Crystal & Symmetry & System & Functional & Remark & Result \\
\hline
tetragonal AlBN2 & P-4m2 & external pressure of 7.5 GPa & DFT (LDA) & - & volume per atom 7.7 Å³ per atom \\
tetragonal Fr2NaH3 & I4/mmm & - & hybrid DFT (HSE06) & - & calculated direct gap Eg,dir 3.481 eV \\
monoclinic Zr2TaNbO8F2 & P2 & - & SevenNet-l3i5 (machine-learned potential) & - & polycrystalline shear modulus in the Voigt-Reuss-Hill approximation 56.78 GPa; VRH-averaged elastic modulus E 149.7 GPa; highest Gamma-point phonon wavenumber of the calculated cell 855.3 cm-1; mixing enthalpy with respect to P2221 ZrNbO4F and P2221 ZrTaO4F 0.494 meV atom⁻¹; ν (Hill average) 0.318; speed of sound (longitudinal, polycrystalline) 6.319 km s⁻¹ \\
orthorhombic Ba2Sc2Ag2S4TeSe & Amm2 & - & DFT-PBEsol & - & average electron effective mass 0.93 m_e \\
CaLa2HfO6 & R3 & - & revPBE0+SOC & - & calculated band gap 6.93 eV \\
rhombohedral Zn3In2O6 & R3m & - & DFT-PBEsol & doubtful & mean electronic dielectric constant ε∞ 5.367; mean long-wavelength refractive index 2.317 \\
hexagonal W4GaC2As & P-6m2 & - & DFT-PBEsol & doubtful: the cell is unstable against strain in DFT & elastic stiffness constant C11 345.3 GPa; elastic stiffness constant C12 134.0 GPa; elastic stiffness constant C13 209.3 GPa; elastic stiffness constant C33 351.0 GPa; elastic stiffness constant C44 -47.72 GPa \\
BiGaO3 & Pcca & - & hybrid DFT (HSE06) & - & calculated band gap 3.14 eV \\